First-principles data

Formula & Symmetry & System & Method & Remark & Result \\
\hline
reaction Ir(EtCp)(chd)(g) + 13 (CH3)2NNH2(g) → Ir(s) + 13 CH3NCH2(g) + 13 HCN(g) + 43/2 H2(g) & - & chd: 1,3-cyclohexadiene & optB88-vdW//rev-vdW-DF2 & this method missed its lab check, putting depositions too far uphill & reaction energy (electronic) 21.79 eV; Gibbs free energy of reaction at 200 °C and 1 bar partial pressure of each gas -7.94 eV; Gibbs free energy of reaction at 300 °C and 1 bar partial pressure of each gas -12.82 eV; Gibbs free energy of reaction at 400 °C and 1 bar partial pressure of each gas -17.77 eV \\
diamond cubic silicon & Fd-3m, no. 227 & interstitial carbon, charge -1, spin 1/2, about Cs symmetry, nucleus: Si with 4 Si at 2.32 to 2.36 Å, 3.68 Å from the atom with the most spin, mean of 2 alike & HSE06 & the isotropic part lacks core polarization & isotropic ²⁹Si hyperfine parameter A_iso -23.1 MHz; axial spin-dipolar term b of the ²⁹Si A-tensor (A∥ = a_iso + 2b) -2.57 MHz \\
the gas-phase reaction Fe(allyl)2 → Fe(allyl) + allyl & - & - & a collision-limit estimate on CCSD(T)//PBE0-D3(BJ) & not checked against measurements; a ground state's spin is unsure; a large T1 diagnostic; the program warned about an electronic state & upper bound on log10(k∞/s⁻¹) at 200 °C -19.9; upper bound on log10(k∞/s⁻¹) at 300 °C -12.9; upper bound on log10(k∞/s⁻¹) at 400 °C -8.1 \\
reaction O2* → 2 O* on Ru/Si-terminated CsCl-type RuSi(110) precovered with 13.4 O per nm² & - & 0.97 nm² cell & harmonic transition-state theory on r²SCAN+rVV10//rev-vdW-DF2 & the same calculation in rev-vdW-DF2 missed its lab check on clean surfaces' barriers; the surface itself rearranges; the layer rearranges into a higher form than its reference, and a lower one may exist; an adsorbed state may be short-lived; it may split as it lands; the layer has a lower arrangement that the search missed; may include a further rebuilding of the surface; the path may rise further; only an estimate, as no saddle converged & log10(k_f/s⁻¹) at 200 °C 13.0; log10(k_f/s⁻¹) at 300 °C 13.0; log10(k_f/s⁻¹) at 400 °C 13.0 \\